YInTe2 [P2/m] was studied in r2SCAN+rVV10 shifted to the HSE06 gap, where its long-wavelength index of refraction equals 3.21, its ion-clamped dielectric constant equals 10.3, its refractive index at 589 nm equals 4.10, its long-wavelength birefringence equals 0.406, its 589 nm birefringence equals 1.008 and its direct absorption onset at α = 1 μm⁻¹ equals 1.67 eV.
Mo3Rh3Pt2 [Pmmm] was studied in r2SCAN, where its occupation n_4d per Mo atom equals 5.1, its centre of gravity of the occupied Mo 4d states with respect to the Fermi energy equals -3.16 eV, its occupation n_4d per Rh atom equals 8.2, its centre of gravity of the occupied Rh 4d states with respect to the Fermi energy equals -3.25 eV, its occupation n_5d per Pt atom equals 8.8 and its centre of gravity of the occupied Pt 5d states with respect to the Fermi energy equals -4.46 eV.
Sr2YGaS5 (strontium yttrium gallium sulfide) [Cmc21, No. 36] was studied in r2SCAN shifted to the HSE06 gap, where its direct absorption onset at α = 1 μm⁻¹ equals 2.99 eV, its theoretical absorption threshold measured from the band-gap energy equals 0.14 eV, its direct absorption onset at α = 10 μm⁻¹ equals 4.28 eV, its 589 nm absorption coefficient due to k-conserving transitions equals 0.00 per μm and its ideal solar cell efficiency for a 0.5 μm thick absorber with direct absorption only equals 4.6 %.
MgRhAl4 intermetallic [Pmma, No. 51] was studied in r2SCAN, where its real part ε_1 of the complex permittivity for 633 nm light equals 3.1 and its ε_2 at 633 nm equals 35.
BaCu3Te3 (barium copper telluride) [P63/m, No. 176] was studied in r2SCAN+rVV10, where its imaginary part of the dielectric constant due to interband transitions at 0.5 eV equals 14, its imaginary part of the dielectric constant due to interband transitions at 0.75 eV equals 12, its imaginary part of the dielectric constant due to interband transitions at 1 eV equals 5.5, its imaginary part of the dielectric constant due to interband transitions at 1.25 eV equals 3.2, its imaginary part of the dielectric constant due to interband transitions at 1.5 eV equals 2.4 and its imaginary part of the dielectric constant due to interband transitions at 2 eV equals 1.0.
BiSnSe [Cm] was studied in r2SCAN+rVV10, where its colour parameter L* equals 80, its CIELAB a* (+ red, − green) equals 1, its CIELAB yellow-blue coordinate b* equals -2 and its C* (CIELAB color) equals 3.
Within r2SCAN, Ni9SiSb2 [P4/mmm, No. 123] is found to have a spectral extent of optical hyperbolicity of 0.00 eV and a ⟨ε_2^inter⟩ (800–2500 nm) of 40.
ilmenite nickel(II) titanate was studied in r2SCAN+U, where its in-plane electron effective mass m*_ab equals 4.2 mₑ and its electron effective mass along [001] equals 22 mₑ.
Within r2SCAN+rVV10, Rb2LiCaCl5 (rubidium lithium calcium chloride) [Cmc21, No. 36] is found to have an effective mass of electrons of 1.10 mₑ.
Ba3Ga2Sn4 intermetallic [C2/m, No. 12] was studied in r2SCAN, where its Ba 5d partial density of states at the Fermi level per eV per Ba atom equals 0.61, its Ga 4s partial density of states at the Fermi level per eV per Ga atom equals 0.069, its Ga 4p partial density of states at the Fermi level per eV per Ga atom equals 0.43, its Sn 5s partial density of states at the Fermi level per eV per Sn atom equals 0.017 and its Sn 5p partial density of states at the Fermi level per eV per Sn atom equals 0.32.
Within r2SCAN, Sr3ZnSn3 [C2/m] is found to have a mean Bader atomic volume of strontium of 22.0 Å3, a mean Bader atomic volume of zinc of 23.3 Å3 and a mean Bader atomic volume of tin of 43.1 Å3.
Ti3CrAl2 [Cmmm] was studied in r2SCAN, where its mean atoms-in-molecules (AIM) charge on Ti equals 0.92 e, its mean atoms-in-molecules (AIM) charge on Cr equals -1.05 e and its mean atoms-in-molecules (AIM) charge on Al equals -0.86 e.